Computed values

At the PBEsol level, Co1 Pt2 Sc3 [P4/mmm, No. 123] (+1.5% biaxial strain in (001), no Poisson relaxation) (remark: doubtful) shows an electron spin polarization in an energy window around EF of -4.59 % and a maximum local spin moment of 0.656 μ_B.
At the LDA level, Mn3 Ni1 Si4 Y2 [P4̄m2, No. 115] (remark: doubtful) shows an electron spin polarization in an energy window around EF of -10.88 %.